DFT results

HgPtSb (F-43m, No. 216) by G₀W₀@r2SCAN → G0W0 electron lifetime at 2 eV 12.7 fs, G0W0 electron inelastic mean free path at 2 eV 10.6 nm, G0W0 electron inelastic mean free path at 5 eV 2.0 nm, G0W0 hole lifetime at 2 eV 9.2 fs, hole IMFP at 2 eV (G0W0) 5.2 nm
TaZr3O3NS4 (P21, No. 4) by r2SCAN → bulk modulus B 150 GPa